- Ba2Y2O5 (space group C2/m, no. 12): HSE calculated electronic band gap 4.38 eV
- NiCu3, (001) film, thickness ≈ 13 Å, indexed as {10-10} in the underlying hexagonal cell, Fe substituted for the outermost Cu: r²SCAN calculated electronic band gap 0.00 eV